MACE-MPA-0 (machine-learned potential) gives Ga₃V₃N₈ (P-6) (uniaxial strain ∥ [11-20]: +0.8%) an average volume per atom of 13.4 Å3/atom. DFT (PBE) gives TaVN₂ (Imm2) (-4.5% axial strain along [010] at fixed cross-section) a mean nearest-neighbour (NN) spacing of 2.085 Å, a distance from vanadium to the closest atom in its first coordination shell of 2.081 Å and a largest V–ligand distance in the first coordination shell of 2.180 Å. DFT (PBEsol) predicts that Mg₄SSeTe₂ (P1) has an energy relative to the Pm ordering with 46% unlike pairs of -8.575 meV per atom. DFT (PBE) predicts that TiMo2CrB4 (Amm2) (+1% biaxial strain in the (100) plane) has a net spin moment of 0.07 μB per atom.